Simulation summary

NbMnIrNi (Pmm2) (+0.5% uniaxial strain along [100]) was studied in DFT-PBEsol, where its V/N equals 14 Å³/atom.

Within DFT-PBE, orthorhombic Rb₂CoBi₂ (Cmcm) is found to have a V/N of 38 Å³/atom.

Within rev-vdW-DF2, NbW2ReS8 (Pmm2) is found to have a mh* (harmonic average over directions) of 0.758 m_e.

Within TPSS, 4H-Au (P63/mmc) is found to have an average electron speed at the Fermi level of 13.14 10⁵ m/s.